Calculated properties

An O_As center in zinc-blende gallium monoarsenide (1×10²⁰ cm⁻³ neutral defects, each with 1 unpaired electron and oxygen relaxed off-center) was studied in PBEsol (partly with r2SCAN force constants) + T-matrix and Boltzmann transport (remark: the same calculation in r2SCAN missed its lab check; leaves out scattering by the defect's spin or reorientation; rough, as it relaxed to another structure than r2SCAN's; that move may be an artifact of one k-point), where its defect contribution to the mean phonon scattering rate at 0.5 THz equals 0.066 ns⁻¹, its defect contribution to the mean phonon scattering rate at 1 THz equals 1.3 ns⁻¹, its defect contribution to the mean phonon scattering rate at 1.5 THz equals 9.8 ns⁻¹, its defect contribution to the mean phonon scattering rate at 2 THz equals 38 ns⁻¹, its defect contribution to the mean phonon scattering rate at 3 THz equals 44 ns⁻¹ and its defect contribution to the mean phonon scattering rate at 4 THz equals 15 ns⁻¹.

Within transition-state theory with Eckart tunneling on r2SCAN-D4//ωB97X-D3(BJ), the gas-phase abstraction Ni(acac)2 + CH3 → Ni(CH3C(O)CHC(CH2)O)(acac) + CH4 (acac: acetylacetonate) (remark: not checked against measurements; a ground state's spin is unsure) is found to have a log₁₀ of the rate coefficient in cm³ molecule⁻¹ s⁻¹ at 100 °C in the high-pressure limit of -16.0, a log₁₀ of the rate coefficient in cm³ molecule⁻¹ s⁻¹ at 200 °C in the high-pressure limit of -15.6, a log₁₀ of the rate coefficient in cm³ molecule⁻¹ s⁻¹ at 300 °C in the high-pressure limit of -15.2 and a log₁₀ of the rate coefficient in cm³ molecule⁻¹ s⁻¹ at 400 °C in the high-pressure limit of -14.9.

Within LAK on r2SCAN geometries, an O atom (bonded to 2 In and 1 Ga; 2.67 Å from the defect) at interstitial H (charge +1; as a hydroxyl; nearest metals In at 2.5 Å, Ga at 2.7 Å, In at 2.7 Å, In at 2.8 Å and In at 3.1 Å) in amorphous indium gallium zinc oxide with an atomic ratio of In:Ga:Zn = 2:1:1 (remark: such values missed their lab check; a learned potential made the glass) is found to have a nuclear quadrupole coupling constant C_Q of ¹⁷O of 4.54 MHz.

Within ωB97M-V//ωB97X-D3(BJ), the gas-phase dissociation RuMeF3⁻ → RuF3 + CH3⁻ (remark: not checked against measurements) is found to have an energy of dissociation at 0 K of 5.14 eV.

Within ωB97M-V/C-PCM//B3LYP-D4, Si–Ge bond oxidation by peracetic acid in water (Si(GeH3)3–GeH3 cluster model of SiGe) (extra explicit H2O: 3, etchant: 1 mol/L, mechanism: one-step oxidation) (remark: this method missed its lab check; the change with temperature is unreliable; ωB97M-V's barriers for Ge and SiGe are far above those from measured etch rates) is found to have a log10 of the reaction rate per bond in 1/s from the Eyring equation at 80 °C with 1 M etchant of -9.2.

Within DFT-r2SCAN, one impact of a neutral 25 eV Ar atom on 1L-MoS2 (incident along the normal, on a line that passes 1.44 Å from S at the top and 1.89 Å from S at the top, slab at 0 K, at the moment of the greatest force on the projectile) (remark: not checked against measurements; one trajectory, not a mean) is found to have a potential energy U, with U = 0 for the slab at rest and the projectile infinitely far away of 10.26 eV.

A suspended 0.47 nm diameter [110]-oriented nanowire of MoSi2 (moly disilicide) in I4/mmm (6 atoms per unit cell, composition Mo2Si4) was studied in DFT-r2SCAN, where its fractional coordination loss 1 − ⟨Z⟩/Z_bulk of the ideal cut (neighbors within 3.13 Å) equals 53 % and its fraction of atoms with CN < CN_bulk in the ideal bulk-truncated structure equals 100 %.

Within r2SCAN on HSE06 geometries, B on Si's site next to Sn on Si's site in α-quartz SiO2 in P3221 (charge 0, spin 1/2, about C1 symmetry, nucleus: O with 1 B at 1.50 Å and 1 Sn at 1.97 Å, with the most spin) (remark: the sign means little, as η is near 1) is found to have a ¹⁷O CQ of 6.79 MHz.

The H_i-P_Ge associate in diamond-cubic germanium (most favourable atomic arrangement for each defect charge) was studied in DFT-r2SCAN, where its minimum principal component of the elastic dipole tensor for q = 0 (positive = expansive) equals -0.5 eV, its median of the three elastic dipole tensor eigenvalues for the defect with charge 0 (positive when the crystal tends to expand) equals -0.5 eV and its largest principal value of the elastic dipole tensor in charge state 0 (positive for lattice expansion) equals 4.6 eV.

antipolar orthorhombic (Pbca) ZrO2 with Sr on 6.25% of the cation sites and compensating vacancies on 3.12% of the O sites, with the dopants filling adjacent cation planes in turn, normal to the polar phase's c axis (Zr30Sr2O62 supercell, zero stress) was studied in r2SCAN+rVV10, where its volume per cation site equals 34.23 Å³.

Within r2SCAN+rVV10//rev-vdW-DF2, the reaction MoO(OH)Br2* + H* → MoOBr2* + H2O* on the Mo(321) surface (remark: this method puts whole depositions too far uphill; a pose with a barely broken bond is lower) is found to have a ΔrE for separately adsorbed species of 1.33 eV.

Within rev-vdW-DF2, an adatom of Cl on free-standing monolayer GaS (remark: not checked against measurements) is found to have a binding energy of the free neutral atom to the sheet (positive if bound) of 1.26 eV.

the gas-phase oxidative addition IrH(CO)3 + HCl → IrH2Cl(CO)3 was studied in CCSD(T)//ωB97X-D3(BJ) (remark: the same calculation in ωB97M-V missed its lab check on activation energies; its basis overbinds saddles with such heavy atoms, so the barrier is probably too low), where its H(TS) − H(separated reactants) at 298 K on the singlet (S = 0) surface equals 39.1 kJ/mol.

A S_Si center in zinc-blende Si0.5Ge0.5 (ordered alloy, total magnetic moment 1 μB for q = +1 and 0 μB for q = 0) was studied in DFT-r2SCAN (remark: such barriers missed their lab check, and real ones can be far lower), where its Marcus barrier for electron capture in charge state +1 equals 0.64 eV, its classical barrier to hole trapping by the defect in charge state 0, from configuration-coordinate curves equals 2.24 eV and its activation barrier for capture of a hole at charge 0, Marcus model equals 2.42 eV.

Within PBEsol on r2SCAN+rVV10 geometries, Ca-substituted perovskite SrTiO3 (4 Ca on Sr sites per 8 formula units) (1 SQS, SG Pmm2, stress = 0, pseudocubic a ≤ b ≤ c) (remark: this method missed its lab check) is found to have an a-axis high-frequency permittivity ε∞ of 6.06, an ε∞ along b of 6.05 and an optical dielectric constant along the c axis of 5.50.

A free-standing 1.26 nm diameter [110] nanowire of Pt in Fm-3m (23 atoms per repeat, 300 K, current along the wire) was studied in RPBE on rescaled PBEsol geometries (remark: not checked against measurements), where its Sharvin conductance at a Fermi-level offset of -0.2 eV equals 19.7 G₀, its Sharvin conductance at a Fermi-level offset of -0.1 eV equals 23.0 G₀, its Sharvin conductance at a Fermi-level offset of +0.1 eV equals 20.9 G₀ and its Sharvin conductance at a Fermi-level offset of +0.2 eV equals 20.5 G₀.

Within r2SCAN + T-matrix and Boltzmann transport, interstitial F in 3C-SiC in F-43m (charge -1, no free-carrier scattering, 1e20 defects/cm³) (remark: this method missed its lab check on dopants that give free carriers; the defect's scattering is probably a little low) is found to have an average phonon-defect relaxation rate 1/τ at 2 THz, force-constant change only of 0.10 ns⁻¹, an average phonon-defect relaxation rate 1/τ at 3 THz, force-constant change only of 0.56 ns⁻¹, an average phonon-defect relaxation rate 1/τ at 4 THz, force-constant change only of 1.9 ns⁻¹, an average phonon-defect relaxation rate 1/τ at 6 THz, force-constant change only of 9.5 ns⁻¹, an average phonon-defect relaxation rate 1/τ at 8 THz, force-constant change only of 32 ns⁻¹ and an average phonon-defect relaxation rate 1/τ at 12 THz, force-constant change only of 33 ns⁻¹.

Within DFT-PBEsol, the Σ17 (530)[001] symmetric tilt grain boundary in CsCl-type RuAl (remark: not checked against measurements; may depend on the cell's size) is found to have an excess energy of the grain boundary per unit area of 1.486 J/m2.

Within r2SCAN with HSE06 band edges, a Sb_Zr center in ferroelectric orthorhombic zirconium(IV) oxide (remark: this method missed its lab check on levels) is found to have a zero-phonon transition energy for hole capture by the q = -1 defect of 2.94 eV, a structural relaxation energy after a defect of charge -1 captures a hole of 0.95 eV, an average phonon energy for hole capture in charge state -1 of 63 meV, a lower bound on the HR factor for hole capture at charge -1 of 15.1, a classical barrier for nonradiative hole capture in charge state -1 of 1.04 eV and a PL band width W(300 K) for hole capture by the -1 state of 0.63 eV.

Within transition-state theory on HSE06-D3(BJ)//r2SCAN+rVV10 with a ωB97M-V cluster correction, the reaction NH2* + aniline → NHPh* + NH3 (surface group's replacement) on β-Si3N4(10-10) surface with 4.5 NH2/nm² and 4.5 NH/nm² (1.32 nm² supercell) (remark: not checked against measurements) is found to have a log10(k/s⁻¹) from the adsorbed state at 100 °C of -11.1, a log10(k/s⁻¹) from the adsorbed state at 200 °C of -6.0, a log10(k/s⁻¹) from the adsorbed state at 300 °C of -2.7 and a log10(k/s⁻¹) from the adsorbed state at 400 °C of -0.3.

Within r2SCAN+rVV10, the removal of one surface atom as NO(g) on initially bare TiN(100), after replacing 2.8 N per nm² by O (0.71 nm² cell) (remark: not checked against measurements; an upper bound) is found to have an E_removal (easiest site found, any ligands from the surface) of 10.39 eV.

The reaction La* + THF(g) → La(THF)* at a top La atom (originally bonded to 9 F) on LaF3(0001) (1.33 nm² cell) was studied in ωB97M-V//r2SCAN+rVV10 (remark: not checked against measurements), where its reaction energy for uptake of the ligand equals -0.97 eV.

the SiBrCl2/TiSi2(021) adsorption system (C49 phase, Si outermost layer, axes ordered a < c < b) was studied in rev-vdW-DF2 (remark: some starts fell apart, so it may be short-lived), where its net Bader charge of the adsorbate equals -0.31 e, its change in work function due to adsorption of one adsorbate per 1.36 nm² equals 0.09 eV and its wavenumber of the stiffest harmonic adsorbate mode equals 522 cm^-1.

the wet-etch step in which aqueous OH⁻ cleaves the SiC or SiCO model cluster Si(OH)2F-CH2SiH3 at the Si-C bond (microsolvated by 3 extra waters, 1 mol/L etchant, associative route) was studied in ωB97M-V/SMD//B3LYP-D4 (remark: this method missed its lab check), where its overall free-energy barrier ΔG‡ (25 °C, largest climb from the reactants or any earlier minimum) equals 115.1 kJ/mol, its log10 of the reaction rate per bond in 1/s from the Eyring equation at 25 °C with 1 M etchant equals -7.4 and its log10 k_Eyring (second order, per bond, k in L mol⁻¹ s⁻¹, dilute limit, 25 °C) equals -3.7.